Simulation summary

HSE06@PBE predicts that Nb_Mo in a sheet of zirconium(IV) molybdate (25% Nb-doped) has a total spin moment m_s of the cell of 1 μB.